First-principles data

At the DFT-HSE06 level, trigonal KPtO6I(11-20) surface [#149] (10.4 Å thick) shows an ionization potential (IP) of 7.23 eV.